1. Er2Pt [Fm-3m]: r²SCAN ρ_calc 11.37 g/cm^3, energy above the convex hull of competing phases 72 meV/atom, total density of states (TDOS) at EF 0.67 per eV per atom
2. ZrYLiTe4 [P3m1]: r2SCAN+D4 ρ_calc 5.59 g/cm^3, total density of states (TDOS) at EF 0.30 per eV per atom
3. Hf4CS [P6_3/mmc]: r²SCAN ρ_calc 11.85 g/cm^3, energy above the convex hull of competing phases 80 meV/atom, total density of states (TDOS) at EF 0.51 per eV per atom
4. CuLa2KTe4 [P2/m]: r²SCAN ρ_calc 5.27 g/cm^3, energy above the convex hull of competing phases 40 meV/atom, cohesive energy 4.16 eV per atom
5. Ga3YBr6 [R3]: r2SCAN+rVV10 ρ_calc 3.87 g/cm^3, energy above the convex hull of competing phases 113 meV/atom, cohesive energy 3.34 eV per atom
6. aluminium tantalate [I4_1md]: r2SCAN+rVV10 ρ_calc 7.35 g/cm^3, energy above the convex hull of competing phases 45 meV/atom, cohesive energy 7.13 eV per atom [lab value: AlTaO4 (alumotantite, Pbcn): density 7.47 g/cm³]
7. GaNiZr [P-62m]: r²SCAN ρ_calc 7.82 g/cm^3, energy above the convex hull of competing phases -46 meV/atom, cohesive energy 5.07 eV per atom, total density of states (TDOS) at EF 0.30 per eV per atom
8. AlGaNd2O6 [P2_1/c]: r²SCAN ρ_calc 7.20 g/cm^3, energy above the convex hull of competing phases 6 meV/atom